DFT results

compound; symmetry; case; method; remark; result; lab value
tetragonal Lu2ScAlO6; No. 123; -; B3LYP; -; computed electronic band gap 4.49 eV; -
monoclinic K2Co2Nb4O13; No. 12; -; PBE+U; -; net magnetic moment μ 0.29 μB/atom; -
orthorhombic Ca3FeF8; No. 63; -; DFT (r2SCAN); -; net magnetic moment μ 0.33 μB/atom; -
NaHfAl4; Pm; -; PET-MAD-S 1.6 (machine-learned potential); -; incompressibility 74 GPa; -
MgPb; Pmma; +3% biaxial strain in the (001) plane; EAM (force field); "doubtful: it relaxed to a cell whose proportions differ from the given one's by over 8%; without LO-TO splitting"; highest Γ-point phonon frequency 186 cm-1; -
monoclinic Al6N5P; No. 8; biaxially strained by -1% in the (001) plane; HSE06@PBE; -; computed smallest direct gap 1.498 eV; -
monoclinic SiGe; No. 8; -; PBE+D2; -; computed electronic band gap 0.48 eV; Si0.5Ge0.5 (alloy, amorphous): optical gap 1.43 eV (film, hydrogenated a-Si,Ge:H, about 50 at.% Ge, magnetron sputtered, Tauc plot)
NiHg4; Im-3m; -; WC; doubtful; density of states N(E) averaged over approximately E_F ± 0.2 eV 0.265 states/eV per atom; -